Calculated properties

r2SCAN+rVV10 predicts that a tetragonal Al₂S₄Zn(121) slab [No. 82] has a surface energy of 0.91 J/m2.